First-principles data

compound  symmetry  case  method  result
SrTa2O6  P4/mmm  carriers: electrons  HSE06 with spin-orbit coupling where it matters, at 300 K  density-of-states mass of the electrons in HSE06 0.76 mₑ
Cd5SeS4  R3m, no. 160  -  HSE06 with spin-orbit coupling where it matters, at 300 K  density-of-states mass of the electrons in HSE06 0.16 mₑ
GaCuSiP2S  P31, no. 144  -  HSE06 with spin-orbit coupling where it matters, at 300 K  density-of-states mass of the electrons in HSE06 1.35 mₑ
AlSiTe  R-3m, no. 166  -  HSE06 with spin-orbit coupling where it matters, at 300 K  density-of-states mass of the electrons in HSE06 2.07 mₑ
InSbS3  Pnma, no. 62  carriers: electrons  HSE06 with spin-orbit coupling where it matters, at 300 K  density-of-states mass of the electrons in HSE06 0.99 mₑ
Ga9As8N  P1  -  HSE06 with spin-orbit coupling where it matters, at 300 K  density-of-states mass of the electrons in HSE06 0.07 mₑ
Ag3Ge5P6  I-43m  carriers: electrons  HSE06 with spin-orbit coupling where it matters, at 300 K  density-of-states mass of the electrons in HSE06 0.70 mₑ
GaBeAsTe  Pmn21, no. 31  -  HSE06 with spin-orbit coupling where it matters, at 300 K  density-of-states mass of the electrons in HSE06 1.01 mₑ
wurtsalt ZnZrN2  P3m1  -  HSE06 with spin-orbit coupling where it matters, at 300 K  density-of-states mass of the electrons in HSE06 8.97 mₑ
GeSe  Pbam, no. 55  carriers: electrons  HSE06 with spin-orbit coupling where it matters, at 300 K  density-of-states mass of the electrons in HSE06 0.62 mₑ
BeZn2CdTe4  P-4m2, no. 115  carriers: both  HSE06 with spin-orbit coupling where it matters, at 300 K  density-of-states mass of the electrons in HSE06 0.14 mₑ; density-of-states mass of the holes in HSE06 0.35 mₑ
ZnGeF6  R-3, no. 148  -  HSE06 with spin-orbit coupling where it matters, at 300 K  density-of-states mass of the electrons in HSE06 0.53 mₑ
Ge2SeS  P21/m, no. 11  carriers: electrons  HSE06 with spin-orbit coupling where it matters, at 300 K  density-of-states mass of the electrons in HSE06 1.24 mₑ
CuSiPS  R3m  -  HSE06 with spin-orbit coupling where it matters, at 300 K  density-of-states mass of the electrons in HSE06 1.41 mₑ
ZnSi7P2  I-4m2, no. 119  -  HSE06 with spin-orbit coupling where it matters, at 300 K  density-of-states mass of the electrons in HSE06 0.51 mₑ
ZnSiCO  R3m, no. 160  -  HSE06 with spin-orbit coupling where it matters, at 300 K  density-of-states mass of the electrons in HSE06 0.33 mₑ
Mg2CdAs2  Fdd2  carriers: both  HSE06 with spin-orbit coupling where it matters, at 300 K  density-of-states mass of the electrons in HSE06 0.09 mₑ; density-of-states mass of the holes in HSE06 0.58 mₑ
HfSe2S  P21/m, no. 11  carriers: electrons  HSE06 with spin-orbit coupling where it matters, at 300 K  density-of-states mass of the electrons in HSE06 1.08 mₑ
In2Se3  Cmc21, no. 36  carriers: both  HSE06 with spin-orbit coupling where it matters, at 300 K  density-of-states mass of the electrons in HSE06 0.27 mₑ; density-of-states mass of the holes in HSE06 2.47 mₑ
YLi2KP2  P-3m1, no. 164  -  HSE06 with spin-orbit coupling where it matters, at 300 K  density-of-states mass of the electrons in HSE06 4.01 mₑ
NaSbSe2  C2/c, no. 15  carriers: both  HSE06 with spin-orbit coupling where it matters, at 300 K  density-of-states mass of the electrons in HSE06 1.27 mₑ; density-of-states mass of the holes in HSE06 0.31 mₑ
Zn2CuLuTe3Se  R3m, no. 160  carriers: electrons  HSE06 with spin-orbit coupling where it matters, at 300 K  density-of-states mass of the electrons in HSE06 1.99 mₑ
Lu4C3  I-43d, no. 220  carriers: electrons  HSE06 with spin-orbit coupling where it matters, at 300 K  density-of-states mass of the electrons in HSE06 0.69 mₑ
AuSbSe  Pca21  -  HSE06 with spin-orbit coupling where it matters, at 300 K  density-of-states mass of the electrons in HSE06 0.47 mₑ
GaZnYCaAs2O2  R3m, no. 160  -  HSE06 with spin-orbit coupling where it matters, at 300 K  density-of-states mass of the electrons in HSE06 0.48 mₑ
SiP  P-3m1, no. 164  -  HSE06 with spin-orbit coupling where it matters, at 300 K  density-of-states mass of the electrons in HSE06 1.07 mₑ
NaBeP  P63/mmc  -  HSE06 with spin-orbit coupling where it matters, at 300 K  density-of-states mass of the electrons in HSE06 2.26 mₑ
HgGeF6  P-1, no. 2  -  HSE  density-of-states mass of the electrons in HSE06 0.46 mₑ; complexity factor of the electrons in HSE06 1; electron mass in HSE06, in the lightest direction 0.44 mₑ; electron mass in HSE06, in the heaviest direction 0.50 mₑ; least vertical distance from the electrons' band to the next, near its edge, in HSE06 1.82 eV; assured complexity factor of the electrons in HSE06 1
Pt2HgSe2S2  P2/m, no. 10  carriers: electrons  HSE06 with spin-orbit coupling where it matters, at 300 K  density-of-states mass of the electrons in HSE06 2.18 mₑ
InGa3O4(OH)4  Pm  -  HSE  density-of-states mass of the electrons in HSE06 0.31 mₑ; complexity factor of the electrons in HSE06 1; electron mass in HSE06, in the lightest direction 0.30 mₑ; electron mass in HSE06, in the heaviest direction 0.35 mₑ; least vertical distance from the electrons' band to the next, near its edge, in HSE06 2.28 eV; assured complexity factor of the electrons in HSE06 1
GaSiSe  R-3m, no. 166  -  HSE06 with spin-orbit coupling where it matters, at 300 K  density-of-states mass of the electrons in HSE06 0.16 mₑ
ScAsSe2S  Pnma, no. 62  -  HSE06 with spin-orbit coupling where it matters, at 300 K  density-of-states mass of the electrons in HSE06 1.35 mₑ